harmonic transition-state theory on r²SCAN+rVV10//rev-vdW-DF2 run on surface reaction Ru(acac)2(CO)2* -> Ru(CH3C(O)CHC(CH2)O)(acac)(CO)2* + H* on the (0001) surface of Ru precovered with 5.7 NH per nm², 1.59 nm² cell, acac: acetylacetonate (remark: the same calculation in rev-vdW-DF2 missed its lab check on clean surfaces' barriers; any barrier to entering the layer is left out; may be too fast, as any rise to the separated fragments isn't counted) finished: log10 of the reactive sticking coefficient at 300 °C, neglecting site blocking by the layer = 0.0